Q: What does EAM (force field) give for FeNiPd (I4mm)?
A: The incompressibility is 149 GPa.

Task: estimate the PBEsol result for Fe₄TaTi (F4̄3m).
Answer: incompressibility 137 GPa

Task: estimate the PET-OMAD-S (machine-learned potential) result for As₃Hf₃N₂PZr₃ (Cm).
Answer: incompressibility 154 GPa

Q: What does r²SCAN give for AlLaMgMn₂ (I4̄m2) (remark: doubtful: it relaxed to a cell whose proportions differ from the given one's by over 8%)?
A: The incompressibility is 48 GPa.

Q: What does PBEsol give for HfNNbSi (R3m)?
A: The incompressibility is 192 GPa.

Task: estimate the PBEsol result for Hf2ZrAlC4 (Pmmm).
Answer: incompressibility 223 GPa

Task: estimate the PET-OMAD-S (machine-learned potential) result for As₂GaIn₂Sb (Cm).
Answer: incompressibility 51 GPa

Q: What does PBEsol give for Sn2CuIn (P4/mmm)?
A: The incompressibility is 62 GPa.

Q: What does N12 give for FrI₂K₂ORb (I4mm)?
A: The incompressibility is 9 GPa.

Q: What does HISS give for Pt₂Sc₃Zn (P4/mmm)?
A: The incompressibility is 117 GPa.

Q: What does HISS give for I₅PRb₂ (I4mm)?
A: The incompressibility is 9 GPa.

Task: estimate the MACE-MPA-0 (machine-learned potential) result for Pd2CuAl3 (P-3m1).
Answer: incompressibility 141 GPa

Task: estimate the PBEsol result for Al₂CuNi₃ (P3m1).
Answer: incompressibility 152 GPa

Q: What does LDA give for BaMgF2 (R-3m)?
A: The incompressibility is 52 GPa.

Q: What does SevenNet-l3i5 (machine-learned potential) give for Ba₂BiLi₂Sb (P6̄m2)?
A: The incompressibility is 32 GPa.

Q: What does PET-OMat-S (machine-learned potential) give for B7N2P4As (R3m)?
A: The incompressibility is 170 GPa.

Q: What does PET-OMAD-S (machine-learned potential) give for MgZnAl (F-43m)?
A: The incompressibility is 58 GPa.

Q: What does AM05 give for Al₃As₂InSb₂ (R3m)?
A: The incompressibility is 56 GPa.

Task: estimate the MACE-MPA-0 (machine-learned potential) result for AgGeP₂ (I4̄2d).
Answer: incompressibility 60 GPa

Task: estimate the PBEsol result for KP₂Pd₂ (I4/mmm).
Answer: incompressibility 34 GPa

Task: estimate the PET-OMat-S (machine-learned potential) result for Mo₂TaTi (F4̄3m).
Answer: incompressibility 193 GPa

Task: estimate the PET-OMat-S+D3(BJ) (machine-learned potential) result for CaO₂Sr (I4₁/amd).
Answer: incompressibility 99 GPa

Task: estimate the SevenNet-0 (machine-learned potential) result for Cd₃PbSe₄ (R3m).
Answer: incompressibility 38 GPa

Task: estimate the PET-OMat-S (machine-learned potential) result for Cl₆InTl₂Y (R3).
Answer: incompressibility 15 GPa

Q: What does PBEsol give for AsGeNa (P6₃mc)?
A: The incompressibility is 37 GPa.

Task: estimate the PBEsol result for CaO₃ (Aea2).
Answer: incompressibility 78 GPa

Q: What does PBEsol give for Al₃CuSc₂ (P6̄m2)?
A: The incompressibility is 92 GPa.

Q: What does PET-OMAD-S (machine-learned potential) give for L12 Rh₃Zr (Pm3̄m)?
A: The incompressibility is 212 GPa.

Q: What does PET-MAD-S 1.6 (machine-learned potential) give for MgIn2Se2S2 (P1)?
A: The incompressibility is 32 GPa.

Q: What does MACE-MPA-0 (machine-learned potential) give for CsKLi₂S₂ (P4mm)?
A: The incompressibility is 24 GPa.

Q: What does HISS give for MgPt₂Sc₃ (P4/mmm)?
A: The incompressibility is 95 GPa.

Q: What does PBEsol give for AuCuPt₂ (P4/mmm)?
A: The incompressibility is 227 GPa.